Simulation summary

We ran PBEsol on HSE06 geometries on the N interstitial neighboring Sb on a lattice site in silicon-I (charge +1, spin 1/2, about Cs symmetry, nucleus: Si with 4 Si at 2.36 to 2.37 Å, 9.54 Å from the atom with the most spin) (remark: sensitive to the k-mesh; the isotropic part lacks core polarization) and found that its isotropic hyperfine constant a(²⁹Si) is -8.44 MHz and its ²⁹Si dipolar hyperfine coupling T (A∥ = a_iso + 2T) is -1.21 MHz.
We ran PBEsol on HSE06 geometries on the Co interstitial in 4H-silicon carbide in P6₃mc (4H polytype, charge 0, spin 1/2, about Cs symmetry, nucleus: Si with 4 C at 1.81 to 1.89 Å, 3.79 Å from the atom with the most spin) (remark: this charge is never the stable one; the isotropic part lacks core polarization) and found that its isotropic hyperfine constant a(²⁹Si) is -17.8 MHz and its ²⁹Si dipolar hyperfine coupling T (A∥ = a_iso + 2T) is -3.11 MHz.